Calculated properties

1. elementary step CH₃C(O)NCH* + * → CH₃C(O)NC* + H* on Rh(111): optB88-vdW//rev-vdW-DF2 (remark: not checked against measurements) reaction energy with each species adsorbed separately -0.32 eV
2. H₂(ads) → 2 H(ads) on Ru(10-15) covered with 5.9 C₂H₅ nm⁻², 1.35 nm² cell: RPBE//rev-vdW-DF2 (remark: not checked against measurements; the layer rearranges into a lower form than its reference; it may split as it lands; the search may have missed a lower arrangement of the layer) reaction energy with each species adsorbed separately -0.88 eV
3. otherwise H-terminated AlN(0001), reaction SiH4(g) + NH2* → NH(SiH3)* + H2(g) (exchange with a surface group; the molecule's Si atom gives one of its own H atoms to the leaving group, and takes the surface's) at a surface Al atom, H on three top atoms in four, a neighbouring Al bears H, 1.00 nm² cell: HSE06-D3(BJ)//r2SCAN+rVV10 (remark: not checked against measurements; the surface rearranged as it relaxed) energy of the separated products relative to the separated reactants -0.51 eV
4. Ti(NH)I₃(ads) → TiNI₃(ads) + H(ads) on TiN(100) with mixed N/Ti termination: optB88-vdW//rev-vdW-DF2 (remark: this method puts whole depositions too far uphill) reaction energy with each species adsorbed separately 0.89 eV
5. reaction H2* + Cl* → HCl* + H* on Mo/Si-terminated tetragonal MoSi2(110): r2SCAN+rVV10//rev-vdW-DF2 (remark: not checked against measurements) reaction energy with each species adsorbed separately 1.38 eV
6. hydrogen-terminated Ge(110) surface, reaction SiHSiH3(g) + H* → SiH2(SiH3)* (insertion in a surface bond) at a surface Ge atom, 1.36 nm² cell: HSE06-D3(BJ)//r2SCAN+rVV10 (remark: not checked against measurements; a structure isn't fully relaxed) product energy referenced to the separated reactants -3.23 eV
7. W(110) with 0.9×10¹⁴ Cl/cm² on its terrace, etch step *WOCl + *Cl → WOCl2(g) (the W is an adatom, and takes Cl from the terrace), 1.13 nm² cell: rev-vdW-DF2//r2SCAN+rVV10 (remark: not checked against measurements) energy of reaction to the adsorbed products, desorption energy not included 1.01 eV, reaction energy with the product kept adsorbed in its lowest-energy geometry found 0.92 eV
8. surface reaction CCHCH₂CCCH₂CH₂CHO* + O* ⟶ CCHCH₂CCCH₂CH₂CO* + OH* on the Ir(211) slab: RPBE//rev-vdW-DF2 (remark: not checked against measurements) reaction energy with each species adsorbed separately -0.53 eV
9. the reaction AlI2* → AlI* + I* on Al/Ir-terminated IrAl(110): r2SCAN+rVV10//rev-vdW-DF2 (remark: this method puts whole depositions too far uphill) reaction energy with each species adsorbed separately -0.61 eV
10. reaction Mo((CH3)3CNH)(NH3)* → Mo((CH3)3CN)(NH3)* + H* on Mo/N-terminated β-Mo2N(001): rev-vdW-DF2 (remark: this method puts whole depositions too far uphill) reaction energy with each species adsorbed separately -0.22 eV
11. the reaction CCC* → C2* + C* on Ni-terminated δ-Ni2Si(100) (axes b < a < c): r2SCAN+rVV10//rev-vdW-DF2 (remark: not checked against measurements) reaction energy with each species adsorbed separately -0.13 eV
12. otherwise H-covered Si(001)-2×1, reaction CH3* + H* → CH4(g) (recombinative desorption) at the two atoms of one dimer (Si-CH3 and Ge-H), 2.36 nm² cell: ωB97M-V//r2SCAN+rVV10 with a CCSD(T) cluster correction (remark: not checked against measurements; other bonds change too; the surface rearranged as it relaxed) net reaction energy to the desorbed, separated products 1.69 eV, E_rxn, adsorbed final state, no desorption 1.51 eV, energy needed to release the adsorbed product into the gas phase 0.18 eV